Computed values

Crystal	Space group	System	Method	Remark	Result
substrate-free ZrO<sub>2</sub> film 5 cation layers thick, cut parallel to the (111) plane of the monoclinic P21/c crystal	-	with 3 H2O taken up on each face per 49 Å² cell	r2SCAN+rVV10	not checked against measurements	average metal–OH bond length of surface μ_2-OH 2.15 angstrom; avg. OH Bader charge (at the surface, bound to 2 cations) -0.69 e; mean metal–ligand bond length of surface H<sub>2</sub>O species attached to 1 metal centre 2.35 angstrom; average Bader charge per surface H<sub>2</sub>O with 1 cation neighbor 0.01 e
reaction C2H6* → 2 CH3* on Si-terminated C54-TiSi2(111)	-	-	harmonic transition-state theory on rev-vdW-DF2	this method missed its lab check on barriers	log₁₀ of the forward rate constant k<sub>f</sub> (s⁻¹) at 200 °C -13.6; log₁₀ of the forward rate constant k<sub>f</sub> (s⁻¹) at 300 °C -9.1; log₁₀ of the forward rate constant k<sub>f</sub> (s⁻¹) at 400 °C -5.9; log10 of the reverse rate coefficient in s⁻¹ per surface site at 300 °C, for unit coverages of the reacting species -7.4; log10 of the fraction of gas-phase collisions with the surface that lead to reaction at 300 °C -21.2
reaction cyclo[C(CH2CH3)(SiCl)CHCHCHCH]* → cyclo[C(CH2CH3)(Si)CHCHCHCH]* + Cl* on Ni/Si-terminated NiSi(010) (axes b < a < c)	-	-	rev-vdW-DF2	this method missed its lab check	reaction barrier measured from the adsorbed reactant 0.29 eV
BBr<sub>2</sub> adsorbed on the Mo (321) facet	-	-	rev-vdW-DF2	this method missed its lab check; some starts fell apart, so it may be short-lived	formation energy relative to HBr(g), BH<sub>3</sub>(g) and H<sub>2</sub>(g) -3.53 eV
O–Mn pair (neutral atoms, isolated)	-	lowest electronic state found, relative to the separate atoms	scalar-relativistic LDA	not checked against measurements	V(r = 0.9 Å) 31.82 eV; V(r = 1 Å) 16.07 eV; V(r = 1.1 Å) 6.552 eV; V(r = 1.2 Å) 0.780 eV; V(r = 1.3 Å) -3.065 eV; V(r = 1.4 Å) -5.217 eV
the gas-phase silylation HfI4 + SiH4 → Hf(SiH3)I3 + HI	-	-	PBE0-D3(BJ)//ωB97X-D3(BJ)	not checked against measurements	heat of reaction ΔH at 298 K 181.8 kJ/mol
gaseous ZnCl(OPh)⁻	-	doublet, anion of: chloro(phenoxo)zinc	ωB97X-D3(BJ)	-	zero-point energy correction 2.580 eV
amorphous InGaZnO4 (cooled at 270 K/ps)	-	-	r2SCAN	a learned potential made the glass; not checked against measurements	average effective electron mass 0.241 m_0
bare monoclinic HfO<sub>2</sub>(-111) substrate	-	ordered monolayer of the amine C10H6F17N (R-NH2 → RNH2*, R = 1H,1H,2H,2H-perfluorodecyl), 3.44 molecules per nm², 3 per cell	rev-vdW-DF2	this kind of calculation missed its lab check	SAM thickness (uncoated surface's top atom to molecules' top atom, H atoms excluded) 12.9 angstrom
monoclinic HfO2(001) on amorphous SiO2	-	O atom (bonded to 2 Si at 1.63 to 1.64 Å with an angle of 142°; 5.1 Å into the amorphous SiO2 from the interface) in a stack	HSE06	one small model of the interface	q<sub>IAO</sub>(O) in the ground state -0.91 e
Si–O bond scission in aqueous Si(OH)<sub>3</sub>-OSiH<sub>3</sub>, a molecular model of SiO<sub>2</sub>, by H2O with the aid of H<sub>3</sub>PO<sub>4</sub>	-	3 further explicit waters, etchant at 1 mol/L, an alternative to the lowest path found, associative path	r2SCAN-D4/SMD//B3LYP-D4	this method missed its lab check	ΔG‡(25 °C, largest rise from reactants or any earlier minimum) 73.7 kJ/mol
W substituting for one Mo atom at a depth of 3.1 Å in Si-terminated tetragonal MoSi<sub>2</sub>(112)	-	-	RPBE on rescaled rev-vdW-DF2 geometries	the same calculation in rev-vdW-DF2 missed its lab check on pure metals	W-for-Mo substitution energy vs. solid tungsten and molybdenum 0.48 eV; E<sub>seg</sub> (vs. equivalent site 5.0 Å deep, negative when this site is preferred) 0.01 eV
magnesia	-	B<sub>Mg</sub>, charge +1, B relaxed off the site, no free-carrier scattering, 1e20 defects/cm³	PBEsol (partly with r2SCAN force constants) + T-matrix and Boltzmann transport	the same calculation in r2SCAN missed its lab check on dopants that give free carriers; the defect's scattering is probably a little low	reduction in lattice thermal conductivity at 300 K 25 %; additional thermal resistivity at 300 K 6.3 m K/kW
zinc-blende SiGe	F-43m	interstitial C, an ordered alloy, charge -1, spin 1/2, about Cs symmetry, nucleus: Ge with 1 C at 1.88 Å and 2 Si at 2.32 Å, with the most spin	HSE06	the isotropic part lacks core polarization	⁷³Ge principal hyperfine coupling constant of smallest magnitude -29.0 MHz; ⁷³Ge principal hyperfine coupling constant of intermediate magnitude -29.4 MHz; principal component of A(⁷³Ge) with the largest absolute value -94.2 MHz
amorphous MoO3 with 4.1 OH per nm² (a model of molybdenum's native oxide)	-	reaction O-H* + MoCl5 → O-MoCl4* + HCl at a full inhibitor layer of ethanol (bound by EtOH + OH* → C2H5O* + H2O; 3.4 per nm²), 1.46 nm² cell	r2SCAN+rVV10	not checked against measurements; from a constrained structure, not a true saddle; one patch of a glass that a learned potential made; the products lie above the transition state	transition-state level, with the zero of energy at the separated reactants -0.60 eV; ΔE<sub>TS</sub> = E<sub>TS</sub>(with inhibitor) − E<sub>TS</sub>(without inhibitor), best site on each surface -0.31 eV
R3m InGaZnO<sub>4</sub> with 25% of the Ga atoms replaced by W (3.1×10²¹ cm⁻³)	-	crystal with Ga and Zn in separate layers, periodic array of neutral dopants, at the undoped r2SCAN lattice, site symmetry m, no spin-orbit coupling	HSE06 on r2SCAN geometries	this method missed its lab check; another form is close in energy, and other methods may prefer it; dopant states pin the Fermi level, so the carrier count is an estimate	Fermi level relative to the valence band maximum 3.670 eV; upward shift of the absorption onset energy 0.642 eV
wurtzite GaN (11-20) slab model (space group P63mc, 5 cation layers, no substrate)	-	bare	r2SCAN+rVV10	not checked against measurements	ECoN in cation layer 1 from the surface (mean of both sides) 3.0; ECoN in cation layer 2 from the surface (mean of both sides) 4.0; ECoN in cation layer 3 from the surface (mean of both sides) 4.0
surface-hydroxylated (0001) α-Al<sub>2</sub>O<sub>3</sub> (areal density of bridging OH = 15.3 nm⁻²)	-	Mg atom (in C5H5Mg; bonded to 5 C, and to 3 O of the surface) of the adsorbed product of the step O-H* + MgCp2 → O-Mg(C5H5)* + CpH, coverage 0.73 per nm²	PBEsol ΔSCF on r2SCAN+rVV10 geometries	its lab check passed, but had no case like this; its calibration, in a metal, may not carry over; the product may have lower forms	Mg 2p3/2 binding energy (referenced to the vacuum level of the adsorbate-free surface, calibrated to one measured line) 53.66 eV
a 4-layer stack of GaS in AbbA BccB AbbA BccB stacking	-	sites lettered from the bottom, anions in capitals	rev-vdW-DF2	not checked against measurements	absolute VBM position (referenced to the vacuum above) -5.927 eV; CBM energy referenced to the top-surface vacuum level -4.180 eV
gas-phase AsH<sub>3</sub> elimination from TiCl<sub>4</sub>(AsH<sub>3</sub>)⁻ yielding TiCl<sub>4</sub>⁻	-	-	ωB97M-V//ωB97X-D3(BJ)	not checked against measurements; far from the other functionals	D(0 K) 0.03 eV
the gas-phase dissociative electron attachment e⁻ + ReOBr → ReBr⁻ + O	-	-	ωB97M-V//ωB97X-D3(BJ)	not checked against measurements; includes a large, rough spin-orbit shift	reaction threshold energy from thermochemistry at 0 K 4.67 eV
germanium	-	Si<sub>i</sub>, neutral	HSE06	from a small supercell, whose images affect the defect strongly	distance between Si and its nearest Ge neighbour 2.38 angstrom; Si–Ge stretching force constant for the nearest Ge atom 7.9 eV/Å²; separation of silicon from its 2nd nearest neighbouring germanium atom 2.51 angstrom; Si–Ge stretching force constant for the 2nd nearest Ge atom 4.5 eV/Å²; Si–Ge distance (3rd to 4th nearest Ge atoms) 2.56 angstrom; radial force constant per pair for the 3rd to 4th shortest Si–Ge distances 3.9 eV/Å²
titanium trialuminide	I4/mmm	Ge diffusion by exchange with a vacancy, on Al's site, paired with a vacancy of Al	r2SCAN	-	QTAIM charge of Ge in the ground-state configuration -1.66 e; magnetic moment of Ge in the lowest-energy state 0.0 Bohr magnetons; relaxation volume in the lowest-energy state -3.9 Å3; shortest Ge-Al distance in the lowest-energy state 2.68 angstrom; shortest Ge-Ti distance in the lowest-energy state 2.81 angstrom
pseudomorphic V/Au(111)	-	-	RPBE	the same calculation in r2SCAN+rVV10 missed its lab check on wetting	energy cost per film atom of growing monolayer 1 from strain-free bulk metal (negative when wetting is favoured) 1.20 eV; energy change per atom on transferring metal from its unstrained bulk to monolayer 2 -0.28 eV; energy change per atom on transferring metal from its unstrained bulk to monolayer 3 0.26 eV; change in surface energy on adding the first monolayer, relative to the bulk metal 2.52 J m-2; −E<sub>ads</sub> per atom for the first monolayer, relative to free atoms (positive = bound) 3.63 eV; ΔE<sub>bury</sub> per atom (first ML beneath one substrate layer) -0.87 eV